Simulation summary

| formula | space group | system | theory | remark | result |
|---|---|---|---|---|---|
| Nb | P63/mmc | (10-10) surface, 14.1 Å film | r2SCAN meta-GGA | - | avg. NN distance rNN 2.757 angstrom; slab thickness d between the centres of the outermost atoms 12.78 angstrom; separation of the closest pair of atoms 2.436 angstrom |
| 4H-lead diiodide | - | nanosheet, 2 layers thick | r2SCAN+D3(BJ) | - | avg. NN distance rNN 3.244 angstrom; thickness between the outermost atoms 10.87 angstrom; mean layer spacing 7.111 angstrom |
| cubic VMn2As | Fm-3m, #225 | (110) face, 8.0 Å thick film | DFT (PBEsol) | doubtful | avg. NN distance rNN 2.385 angstrom; slab thickness d between the centres of the outermost atoms 6.390 angstrom; separation of the closest pair of atoms 2.355 angstrom |
| hexagonal Hf6VAs2 | P-62m, #189 | (10-10) face, 12.7 Å thick film | r2SCAN meta-GGA | - | avg. NN distance rNN 2.732 angstrom; slab thickness d between the centres of the outermost atoms 11.11 angstrom; separation of the closest pair of atoms 2.621 angstrom |
| tetragonal Ir4Ni5 | I4/mmm, #139 | (110) face, 22.0 Å thick film | r2SCAN meta-GGA | - | avg. NN distance rNN 2.555 angstrom; slab thickness d between the centres of the outermost atoms 20.08 angstrom; separation of the closest pair of atoms 2.510 angstrom |
| tetragonal FeCo2Pt | P4mm, #99 | (110) face, 3.7 Å thick film | DFT (PBEsol) | - | avg. NN distance rNN 2.364 angstrom; slab thickness d between the centres of the outermost atoms 1.887 angstrom; separation of the closest pair of atoms 2.289 angstrom |
| rhombohedral Sc4CoPd2Zn | R-3m, #166 | (10-10) face, 4.0 Å thick film | r2SCAN meta-GGA | - | avg. NN distance rNN 2.543 angstrom; slab thickness d between the centres of the outermost atoms 3.234 angstrom; separation of the closest pair of atoms 2.269 angstrom |
| trigonal Cs3ClBr2 | P-3m1, #164 | (10-10) face, 8.7 Å thick film | HSE06 hybrid DFT | - | avg. NN distance rNN 3.371 angstrom; slab thickness d between the centres of the outermost atoms 7.146 angstrom; separation of the closest pair of atoms 3.250 angstrom |